Simulation summary

Sc on Zr's site next to Ta on Zr's site in monoclinic ZrO2 (P21/c) (charge -1, spin 1/2, about C1 symmetry, nucleus: Zr with 7 O at 2.05 to 2.28 Å, 3.45 Å from the atom with the most spin) was studied in DD-PBE0 on HSE06 geometries (remark: not checked against measurements), where its quadrupole coupling eQVzz/h of ⁹¹Zr equals -23.1 MHz.
The Sc–Ti complex (Sc_Hf–Ti_Hf) in ordered Hf0.5Zr0.5O2 (Pc) (polar orthorhombic phase, Hf and Zr in alternate (001) planes, charge 0, spin 1/2, about C1 symmetry, nucleus: Zr with 7 O at 2.02 to 2.29 Å, 2.28 Å from the atom with the most spin) was studied in r²SCAN on HSE06 geometries (remark: not checked against measurements; a lower, rearranged state exists), where its quadrupole coupling eQVzz/h of ⁹¹Zr equals -34.4 MHz.